PrCdZnFeO$_6$ (space group No. 4) was studied in r2SCAN, where its E$_f$ equals -1.95 eV per atom.